Computed values

dimerized (100) face of Si$_{0.5}$Ge$_{0.5}$ (2×1 reconstruction, every dimer atom singly H-terminated), reaction Si-H* + AsH3 → Si-AsH2* + H2, supercell area of 1.22 nm²
functional: r2SCAN+rVV10
remark: one random arrangement of the alloy
H-H distance at the transition state (a bond that the reaction forms): 0.97 Å
As-Si distance at the transition state (a bond that the reaction forms): 2.83 Å
Si-H distance at the transition state (a bond that the reaction breaks): 1.79 Å
As-H distance at the transition state (a bond that the reaction breaks): 1.79 Å
lower bound on the transition state's imaginary frequency: 1032 cm-1